Computed values

[r2SCAN meta-GGA] TaWMo2, (010) film, about 9 Å thick (on the ordered crystal's own axes), with Nb for the outermost Mo: electron work function = 4.72 eV
[DFT-LDA] VNi2Ga [P63/mmc]: density of states within about 0.4 eV of the Fermi energy = 0.803 states/eV per atom
[HSE06 hybrid DFT] VTaCSe2, Br_Se (next to 3 Ta) in a sheet, 25% Br substitution (remark: doubtful): electron work function = 4.29 eV
[HSE06 hybrid DFT] ScPbIO6 [P312], neutral O vacancy, 27-atom cell, from the pure elements (remark: doubtful: it includes the strain energy of another functional's geometry): formation enthalpy = 2.03 eV
[r²SCAN+rVV10] PtPd3Ni4 [I4/mmm]: total magnetic moment per atom = 0.63 μ_B/atom
[r2SCAN meta-GGA] (010) HfCoSi surface [Pnma], 5.7 Å thick film: electron work function = 4.38 eV
[HISS+SOC] TaNb2 [I4/mmm], (001) surface, 19.7 Å film: density of states within about 0.2 eV of the Fermi energy = 0.929 states/eV per atom
[DFT (PBEsol)] GaAl4P4Sb [Cm], neutral P vacancy (site 1 of 4), 30-atom cell, from the pure elements: formation enthalpy = 3.66 eV
[CHGNet 0.3.0 (machine-learned potential)] In2Al2P3As [P3m1], (11-20) surface, 10.1 Å film: surface energy = 0.28 J/m^2
[HSE06 hybrid DFT] spinel GeCu2O4 [I41/amd], Cl_O, 1/16 substitution (remark: doubtful: it includes the strain energy of another functional's geometry): energy of substitution = 3.22 eV
[r2SCAN meta-GGA] Y2Ir4CuP3 [P-4m2], S_P (4-fold site), 1/12 substitution: unit-cell edge length a = 4.035 angstrom, cell parameter along the c axis = 9.840 angstrom, mean dopant–neighbour distance over the 4 closest atoms = 2.424 angstrom, relative change in mean atomic volume = 0.099 %
[DFT (PBEsol)] SnCoGe [F-43m], (110) surface, 6.2 Å film (remark: doubtful: the k-mesh, or the interpolation on it, may be too coarse): density of states within about 0.2 eV of the Fermi energy = 0.754 states/eV per atom
[HSEsol] CaY2HfAs4 [P2/m], Ta substituting for Hf, 1 in 4: density of states within about 0.4 eV of the Fermi energy = 0.130 states/eV per atom
[r2SCAN meta-GGA] SnGe10Si [P3m1], V_Sn (q = 0), supercell size: 48 atoms: average outward movement of the atoms coordinating the defect site = -0.457 angstrom, maximum displacement of a host atom from its unrelaxed position = 0.601 angstrom
[r2SCAN meta-GGA] (110) AgTeF6 surface [Fm-3m], 9.1 Å thick film: mean nearest-neighbor separation = 2.013 angstrom, slab thickness between the outermost nuclei = 8.686 angstrom, shortest interatomic contact = 1.890 angstrom
[vdW-DF-cx] MnAuO3 [P21/m], H_i (q = 0), 30-atom supercell, elemental reference states (remark: not the ground state; doubtful: it includes the strain energy of another functional's geometry): formation enthalpy = -0.67 eV
[HSEsol] VNi3, (10-10)-oriented film, about 8 Å thick, with copper in place of the outermost nickel: calculated E_gap = 0.00 eV
[DFT (PBEsol)] ordered La3In0.75Al0.25 [P4/mmm], V_In (q = 0) (site 2 of 2), 32-atom supercell, elemental reference states: formation enthalpy = 3.07 eV
[vdW-DF] Y2Cu4AlGe3 [P-4m2], In_Al, 1/4 substitution: density of states within about 0.4 eV of the Fermi energy = 0.329 states/eV per atom
[WC] B20 RuGe, Te_Ge, 1/16 substitution (remark: doubtful): total magnetic moment per cell = 0.185 μB, highest spin magnetic moment among all atomic sites = 0.017 μB
[r²SCAN+SOC] (101) KRh2As2 surface [I4/mmm], 11.4 Å thick film (remark: doubtful: it includes the strain energy of another functional's geometry): surface energy = 0.94 J/m^2
[r2SCAN meta-GGA] NaLi2LaBi2 [C2/m], neutral Bi vacancy, 24-atom cell, from the pure elements: formation enthalpy = 3.67 eV
[r2SCAN meta-GGA] Fe4Co5 [I4/mmm], Ru substituting for Fe, 1 in 12: unit-cell edge length a = 8.541 angstrom, cell parameter along the c axis = 2.838 angstrom, mean dopant–neighbour distance over the 8 closest atoms = 2.495 angstrom, relative change in mean atomic volume = 1.119 %
[PBEsol+DMFT] molybdenum dichloride dioxide [Cc], V_Cl (q = 0) (site 2 of 2), supercell size: 30 atoms: maximum long-time d-shell magnetic moment in the paramagnetic phase = 0.713 μB, largest unscreened (instantaneous) d-shell local moment = 1.669 μB
[HSE06 hybrid DFT] (110) Y2IrNi surface [Fm-3m], 11.9 Å thick film: calculated E_gap = 0.00 eV
[HSE06 hybrid DFT] BaCo2Ga5 [Immm], (100) surface, 8.1 Å film (remark: doubtful): density of states within about 0.2 eV of the Fermi energy = 0.448 states/eV per atom
[DFT (PBEsol)] Mg2Zn3O5 [C2]: formation energy = -1.94 eV/atom
[HSEsol] zinc selenide [R3m]: calculated direct band gap = 2.319 eV [experiment: ZnSe (F-43m): band gap 2.6 eV (300 K)]
[PET-OMat-S (machine-learned potential)] Ta5Si [Cmmm]: V/N = 17.4 A^3/atom
[r2SCAN meta-GGA] KNa2P [Pmmn], P_i (q = 0), supercell size: 32 atoms: maximum displacement of a host atom from its unrelaxed position = 1.150 angstrom
[DFT (PBEsol)] Sc6PtP2Se3 [P-1], Pt_P (q = 0), supercell size: 36 atoms: density of states within about 0.4 eV of the Fermi energy = 0.500 states/eV per atom
[DFT (PBEsol)] V3Cu [Pm-3n], neutral V vacancy, 32-atom cell: density of states within about 0.4 eV of the Fermi energy = 1.304 states/eV per atom, total magnetic moment per cell = 0.000 μB, highest spin magnetic moment among all atomic sites = 0.000 μB